compound & case & method & remark & out-of-plane translational kinetic energy of the HfCl$_4$ group at time 20.04 fs [eV] & out-of-plane translational kinetic energy of the HfCl$_4$ group at time 44.04 fs [eV] & out-of-plane translational kinetic energy of the HfCl$_4$ group at time 74.04 fs [eV] & out-of-plane translational kinetic energy of the HfCl$_4$ group at time 110.04 fs [eV] & out-of-plane translational kinetic energy of the HfCl$_4$ group at time 158.04 fs [eV] & out-of-plane translational kinetic energy of the HfCl$_4$ group at time 227.04 fs [eV] \\
\hline
amorphous HfO$_2$ with 6.7 OH per 100 Å², then with 6.7 OH per 100 Å² replaced by Cl & recoil ejection of HfCl4 from the surface, kick along the outward normal to the group HfCl4 as a whole with ligands that it shared with its neighbours, which has 2 Hf-O and 4 Cl-Hf bonds to the surface and whose Hf lies 2.37 Å below the highest atom, 1.19 nm² cell at 0 K, one trajectory after a recoil of 11.8 eV & r2SCAN molecular dynamics & a learned potential made the glass & 9.59 & 6.21 & 3.62 & 2.30 & 1.27 & 0.73 \\